Within r2SCAN, Cd$_{2}$Zn$_{2}$S$_{3}$Se (Pm, #6) (lattice fixed to that of Mg$_{2}$Zn$_{2}$S$_{3}$Se) is found to have a lowest Γ-point phonon frequency excluding acoustic modes (imaginary reported as negative) of 38.46 cm-1, a mean clamped-ion dielectric constant of 5.643 and an orientationally averaged refractive index in the long-wavelength limit of 2.376. Within PBEsol, Y$_{2}$ZnIn (Amm2, #38) is found to have a ΔE$_{f}$ of -0.41 eV atom⁻¹. YbNi$_{4}$Au (F$\bar{4}$3m, #216) was studied in r2SCAN (remark: doubtful), where its ΔE$_{f}$ equals -0.29 eV atom⁻¹. YZr2N3 (P-3m1) was studied in HSE06 (remark: without LO-TO splitting), where its maximum zone-center phonon frequency (no LO-TO splitting) equals 501 cm-1. Na5CuSb2 (R-3m) was studied in PBEsol, where its bulk modulus B$_{0}$ equals 24 GPa. Within M06-SX, Sr$_{3}$Sc$_{2}$O$_{6}$ (I4/mmm, #139) is found to have a theoretical E$_{g}$ of 4.07 eV. Mg4VO5 (I4/m) was studied in r2SCAN (remark: not the ground state), where its lowest Γ-point phonon frequency excluding acoustic modes (imaginary reported as negative) equals 266.6 cm-1. Within r2SCAN, TiPd$_{5}$P (P4/mmm, #123) is found to have a ΔE$_{f}$ of -0.63 eV atom⁻¹. Within PBEsol, Ga3AlPAs3 (Amm2) (-0.75% biaxial strain in the (001) plane) is found to have a lowest Γ-point phonon frequency excluding acoustic modes (imaginary reported as negative) of 57.61 cm-1. ScAg$_{5}$ (P4/mmm, #123) was studied in PBEsol, where its density of states within about 0.2 eV of the Fermi energy equals 0.427 states/eV per atom, its elastic stiffness coefficient c$_{11}$ equals 106.7 GPa, its elastic stiffness coefficient c$_{12}$ equals 115.4 GPa, its elastic stiffness coefficient c$_{13}$ equals 98.75 GPa, its elastic stiffness coefficient c$_{33}$ equals 129.9 GPa and its elastic stiffness coefficient c$_{44}$ equals 50.94 GPa. Sc$_{2}$BiSbO$_{8}$ (Immm, #71) was studied in MACE-MPA-0 (machine-learned potential), where its ΔE$_{f}$ equals -2.31 eV atom⁻¹. Within MS1, La$_{2}$PdCu (Amm2, #38) is found to have a ΔE$_{f}$ of -0.51 eV atom⁻¹. Within r²SCAN+D3(BJ), 1T-TiSe$_{2}$ (+2.4% strain along [1$\bar{1}$00], no Poisson relaxation) is found to have a density of states within about 0.2 eV of the Fermi energy of 0.215 states/eV per atom, an average Fermi velocity of 2.887 10⁵ m/s, an E$_{strain}$ of 4.688 meV/atom and a tension-positive uniaxial stress of 2.755 GPa. Within PET-MAD-S 1.6 (machine-learned potential), RuAsSe (P2$_{1}$/c, #14) (remark: without LO-TO splitting) is found to have a maximum zone-center phonon frequency (no LO-TO splitting) of 287 cm-1. Within HISS, Mo$_{5}$RuCuAl (Pmm2, #25) is found to have a theoretical E$_{g}$ of 0.00 eV. RhCu$_{5}$ (P2/m, #10) was studied in PBEsol+DMFT, where its theoretical E$_{g}$ equals 0.00 eV. Within HSE12, Rb2LiGaF6 (Fm-3m) is found to have a theoretical E$_{g}$ of 9.53 eV. Within r2SCAN, TaMo$_{2}$Ga (P4/mmm, #123) is found to have a ρ$_{ab}$ (phonon-limited, 300 K) of 38.50 μΩ cm, a phonon-limited electrical resistivity ρ$_{c}$ at 300 K of 15.22 μΩ cm, an electron-phonon coupling constant λ of 0.420 and an electron MFP at 300 K of 5.274 nm. Within HSE06, Li$_{5}$AgSb$_{2}$O$_{8}$ (P$\bar{4}$, #81) is found to have a ΔE$_{f}$ of -1.50 eV atom⁻¹. Within HSE06, Y$_{3}$IrCu$_{2}$Al$_{3}$ (P$\bar{6}$2m, #189) is found to have a theoretical E$_{g}$ of 0.00 eV. Cd$_{2}$GeTe$_{4}$ (I$\bar{4}$, #82) was studied in HSEsol (remark: without LO-TO splitting), where its maximum zone-center phonon frequency (no LO-TO splitting) equals 246 cm-1. YZrBi (P4/nmm, #129) was studied in PBEsol, where its mean atomic volume equals 25.7 Å³ per atom. Within PBEsol, HfGeS2 (R-3m) is found to have a theoretical E$_{g}$ of 0.00 eV. Within PET-MAD-S 1.6 (machine-learned potential), half-Heusler NbFeSb (-2% biaxial strain parallel to (001)) is found to have a mean atomic volume of 16.9 Å³ per atom. Cr$_{2}$Ni (Fmmm, #69) was studied in mBEEF, where its theoretical E$_{g}$ equals 0.00 eV. MgLa2SnO6 (R-3) was studied in HSE06, where its theoretical E$_{g}$ equals 6.04 eV. HfTaNb$_{4}$N$_{6}$ (P$\bar{6}$m2, #187) was studied in PBEsol, where its lowest Γ-point phonon frequency excluding acoustic modes (imaginary reported as negative) equals 71.11 cm-1, its ρ$_{ab}$ (phonon-limited, 300 K) equals 21.55 μΩ cm, its phonon-limited electrical resistivity ρ$_{c}$ at 300 K equals 38.80 μΩ cm, its electron-phonon coupling constant λ equals 0.225 and its electron MFP at 300 K equals 10.33 nm. Within PBEsol, MgLi$_{2}$SnS$_{4}$ (I$\bar{4}$2m, #121) is found to have a mean atomic volume of 21.7 Å³ per atom. Ba$_{3}$Sr (Pm$\bar{3}$m, #221) was studied in LDA, where its density of states within about 0.2 eV of the Fermi energy equals 1.683 states/eV per atom and its average Fermi velocity equals 2.605 10⁵ m/s. AlPSe$_{4}$ (I$\bar{4}$, #82) was studied in PET-OMAD-S (machine-learned potential), where its bulk modulus B$_{0}$ equals 19 GPa. Within PBEsol, SnZrICl5 (P1) is found to have an average I nearest-neighbor distance of 2.942 Å. Within SCAN, 1T-VSe2 (P-3m1) is found to have a density of states within about 0.2 eV of the Fermi energy of 0.502 states/eV per atom, an average Fermi velocity of 1.847 10⁵ m/s, a near-E$_{F}$ spin polarization of 84.09 % and a largest single-site spin moment (m$_{max}$) of 1.350 Bohr magnetons.